Calculated properties

| crystal | space group | functional | effective longitudinal optical phonon frequency [meV] |
|---|---|---|---|
| anti-Ruddlesden–Popper Ca₄Bi₂O | - | r2SCAN+rVV10 and r2SCAN | 25 |
| CaP4 | P21/c | DFT-r2SCAN | 24 |
| bixbyite-type Tm₂S₃ | - | DFT-r2SCAN | 38 |
| orthorhombic Ba₂MgSb₂ | Cmc2₁, no. 36 | r2SCAN+rVV10 and r2SCAN | 19 |
| rhombohedral CaYAsSe | R3m, no. 160 | r2SCAN+rVV10 and r2SCAN | 30 |
| trigonal Cd₂SeS | P3m1, no. 156 | r2SCAN+rVV10 and r2SCAN | 31 |
| MgZn3S4 | Pm | DFT-r2SCAN | 44 |
| cubic Ag₃(SO₄)F | P4̄3m, no. 215 | DFT-r2SCAN | 38 |
| tetragonal CdP₂ | - | DFT-r2SCAN | 25 |
| Ba2Mg2Sb2O | P63/mmc | r2SCAN+rVV10 and r2SCAN | 25 |
| tetragonal K₂CaZr(C₂O₄)₄·8H₂O | I4̄, no. 82 | r2SCAN+rVV10 and r2SCAN | 54 |
| triclinic SrAg₂SiSeS₃ | P1, no. 1 | DFT-r2SCAN | 22 |
| hexagonal Ca₃Ir(CN)₃ | P6₃/m, no. 176 | DFT-r2SCAN | 45 |
| Rb3BAs2 | C2/c | r2SCAN+rVV10 and r2SCAN | 16 |
| orthorhombic Zn₂GaO₂N | Cmc2₁, no. 36 | DFT-r2SCAN | 72 |
| monoclinic PdSeO₄ | C2/c, no. 15 | DFT-r2SCAN | 67 |